First-principles data

Crystal, Space group, Case, Functional, Share of the lattice thermal conductivity that is tunnelling between modes at 300 K by the Boltzmann equation in a learned potential [%], Share of the heat-carrying phonons' scattering that is by four-phonon collisions at 300 K by the Boltzmann equation in a learned potential [%], Free path beyond which half of the heat is carried at 300 K by the Boltzmann equation in a learned potential [nm], Lattice thermal conductivity along a at 300 K by the Boltzmann equation in a learned potential [W/(m K)], Lattice thermal conductivity along b at 300 K by the Boltzmann equation in a learned potential [W/(m K)], Lattice thermal conductivity along c at 300 K by the Boltzmann equation in a learned potential [W/(m K)], measured
hafnium oxide, P42/mnm, temperature: 300, "Boltzmann equation in PET-MAD, on a structure that the potential relaxed and DFT didn't", 0.97, 4.6, 41.4, 21.91, 21.91, 31.13, HfO2 (phase not stated): thermal conductivity = 1.14 W/(m K) (298 to 698 K)
Cu2HgSiSe3S, Cm, temperature: 300, "Boltzmann equation in PET-MAD, on a structure that the potential relaxed and DFT didn't", 8.94, 23.0, 31.4, 1.19, 1.21, 1.14, -
Ca2BiVO6, Cmc21, temperature: 300, "Boltzmann equation in PET-MAD, on a structure that the potential relaxed and DFT didn't", 23.41, 8.6, 11.0, 1.39, 1.00, 2.58, -
Ca4HfO6, R-3c, temperature: 300, "Boltzmann equation in PET-MAD, on a structure that the potential relaxed and DFT didn't", 31.81, 12.4, 7.9, 1.77, 1.77, 3.15, -
Cu4TiSe4, P-43m, temperature: 300, "Boltzmann equation in PET-MAD, on a structure that the potential relaxed and DFT didn't", 4.00, 18.0, 97.6, 3.06, 3.06, 3.06, -
MgGa2Se4, I-4, temperature: 300, "Boltzmann equation in PET-MAD, on a structure that the potential relaxed and DFT didn't", 1.00, 7.0, 87.7, 6.39, 6.39, 9.28, -
LiCu2AsS4, I-42m, temperature: 300, "Boltzmann equation in PET-MAD, on a structure that the potential relaxed and DFT didn't", 2.53, 16.0, 117.0, 5.73, 5.73, 6.54, -
Zn2SiTe4, I-4, temperature: 300, "Boltzmann equation in PET-MAD, on a structure that the potential relaxed and DFT didn't", 0.78, 7.2, 83.6, 6.32, 6.32, 4.67, -